Task: estimate the PBE with saddles result for 10-nm TiN containing (Si, Cl) co-doped Σ5(310) grain boundaries.
Answer: log10 of the lifetime in hours 3.08, solution energy of copper 0.473 eV, migration barrier of copper 1.21 eV and boundary energy -0.885 J/m²